DFT results

| Formula | Symmetry | Case | Functional | Result |
|---|---|---|---|---|
| rhombohedral SrCu4As2 | R-3m | - | GGA-PBE | density 6.75 g/cm3; formation energy ΔEcp relative to the most competing phases 34 meV per atom; atomisation energy per atom 3.44 eV per atom; DOS(EF) 0.23 per eV per atom |
| TiNi2B2 | I4/mmm | - | r²SCAN | net magnetic moment μ 0.00 Bohr magnetons per atom |
| monoclinic CaLa2TiO6 | P2_1/c | - | GGA-PBE | average volume per atom 13.8 Å^3/atom |
| K2BeSnTe4 | I-42m | start: r²SCAN | G0W0 from r²SCAN | minimum direct gap from r²SCAN-based G₀W₀ 2.13 eV; G₀W₀/r²SCAN gap difference Eg(direct) − Eg(fundamental) 0.26 eV |